TiVSi$_2$(1 0 0) surface (Immm, No. 71), 5.1 Å film by RPBE (remark: doubtful: it includes the strain energy of another functional's geometry) -> specific surface energy 1.54 J/m²
NaLi$_3$TiSe$_4$ (P$\bar{4}$3m, No. 215) by PBEsol -> hole effective mass m$_h$* harmonically averaged over directions 1.491 m₀
ZrNb2CN2 (I4/mmm), (001) surface, 6.7 Å film by PBE -> work function φ 2.65 eV
Zr$_2$Ti$_2$NbN$_5$(1 0 0) surface (C2/m, No. 12), 17.9 Å film by r2SCAN -> electronic DOS in a window of about ±0.2 eV centered on the Fermi energy 0.353 states/eV per atom
Ba$_2$SrSi$_6$ (C2/m, No. 12) by MACE-MPA-0 (machine-learned potential) -> cell volume per atom 24.8 Å³/atom
CuPt-ordered AlGaAs$_2$(11$\bar{2}$0) surface, 8.0 Å film by PBEsol -> specific surface energy 0.74 J/m²
LiMnAs (P4/nmm, No. 129), V$_{\mathrm{Li}}^{0}$ center, 24-atom cell, from the pure elements by r2SCAN (remark: doubtful: it includes the strain energy of another functional's geometry) -> ΔE$_f$ 1.70 eV
alpha-AlF$_3$ (R$\bar{3}$c, No. 167), Si$_{\mathrm{Al}}$ center, 1 in 8 by PBE+D3 -> net magnetic moment of the simulation cell (spin only) 0.999 μ_B, largest atomic spin magnetic moment 0.405 μ_B
MnAu$_4$(1 1 0) surface (I4/m, No. 87), 9.1 Å film by PBEsol -> specific surface energy 1.43 J/m²
WMoTe$_4$ (Pm, No. 6) by PBE+D3(BJ) -> mean interlayer distance 6.660 Å
tetragonal Heusler FeRh$_2$Sb(1 0 0) surface, 4.0 Å film by PBE -> mean distance to the closest neighbouring atom 2.598 Å, slab thickness between the outermost nuclei 2.663 Å, shortest interatomic distance d$_{min}$ 2.565 Å
HfSiTe$_4$(1 1 0) surface (Cmc2$_1$, No. 36), 7.6 Å film by PBE -> mean distance to the closest neighbouring atom 2.681 Å, slab thickness between the outermost nuclei 7.400 Å, shortest interatomic distance d$_{min}$ 2.503 Å